Computed values

Calculations on an O vacancy near the interface of SiO2 on the polar faces of 4H-SiC (3.1 Å into the amorphous SiO2 from interface 1, the Si face, (0001), of 4H-SiC against SiO2, total charge 0, reaction: Si-Si + NH3 → Si-NH2 + H-Si) with HSE06 hybrid DFT (remark: one path at one site in one model; the bonds that change differ from those named; an end point may not be fully relaxed; not checked against measurements) yield an E_TS relative to neutral site + NH3(g) of 1.98 eV.
With RPBE, we obtain for an O vacancy near the interface of SiO2 on Si0.5Ge0.5(001) strained to Si (0.9 Å into the Si0.5Ge0.5 from interface 1, total charge 0, reaction: among the atoms of Si-Si + NH3, a step that breaks N-H and forms Si-H) (remark: one path at one site in one model; a more direct path may be much lower; not checked against measurements) an E_TS relative to neutral site + NH3(g) of 1.07 eV.